| compound | space group | functional | result |
|---|---|---|---|
| PaOBr3 | C2/m | r²SCAN+rVV10 | electron effective mass 26.00 m_0 |
| UTcNi2 | P4/mmm | r²SCAN | N_6d(EF) of U in states/(eV·U atom) 0.25; N_5f(EF) of U in states/(eV·U atom) 0.93; N_4d(EF) of Tc in states/(eV·Tc atom) 0.71; N_3d(EF) of Ni in states/(eV·Ni atom) 0.71 |
| Ba2Co5P4 | C2/m | r²SCAN | bulk modulus B 90 GPa |
| Y(CH3ON)2(HCO2)3 | C2 | HSE | calculated energy gap 6.4 eV |
| Nb2VRu | P4/mmm | r²SCAN | imaginary part of the interband dielectric function at 0.5 eV 89; imaginary part of the interband dielectric function at 0.75 eV 61; imaginary part of the interband dielectric function at 1 eV 46; imaginary part of the interband dielectric function at 1.25 eV 42; imaginary part of the interband dielectric function at 1.5 eV 45; imaginary part of the interband dielectric function at 2 eV 36 |
| HfZr2NiIr2Al3 | Amm2 | r²SCAN | bare plasma frequency ωpl 3.63 eV; √⟨v_F²⟩ 4.42 ×10⁵ m/s; ρ0λ product 18.5 ×10⁻¹⁶ Ω m²; minimum unscreened plasma frequency 1.77 eV; largest intraband plasma frequency 5.76 eV; ρ0λ along the best axis 7.77 ×10⁻¹⁶ Ω m² |
| LuFe6Ge6 | P6/mmm | r²SCAN | main component Vzz of the EFG tensor at Lu -2.05 ×10²¹ V/m²; asymmetry parameter η of the Lu EFG tensor 0.00; magnitude of e²qQ/h at the Lu site 173 MHz; frequency of the uppermost Lu NQR line 37.1 MHz; main component Vzz of the EFG tensor at Fe -3.13 ×10²¹ V/m²; asymmetry parameter η of the Fe EFG tensor 0.87 |
| LaYAgAu | Amm2 | r²SCAN | minimum Ag–Au interatomic distance 3.03 Å; minimum La–Au interatomic distance 3.12 Å; minimum Y–Au interatomic distance 3.13 Å |
| SrRh4Si3 | P4/mmm | r²SCAN | average interband dielectric loss factor ε″ over the 800–2500 nm band 28 |
| MgZrTi | Cmcm | r²SCAN | single-crystal elastic constant C44 50.3 GPa; single-crystal elastic constant C55 67.3 GPa; single-crystal elastic constant C66 52.1 GPa |
| CsCuMnSe3 | P21/m | r²SCAN+rVV10 | minimum Cu–Se interatomic distance 2.42 Å; minimum Mn–Se interatomic distance 2.51 Å; minimum Cs–Se interatomic distance 3.56 Å |
| SrIr3B2 | P6/mmm | r²SCAN | average interband dielectric loss factor ε″ over the 800–2500 nm band 20 |